KRbNaInF6 (F-43m) / WC / theoretical band gap: 5.48 eV
ordered Hf0.5Zr0.5Ge (R-3m) / PET-MAD-S 1.6 (machine-learned potential) / formation energy: -0.71 eV per atom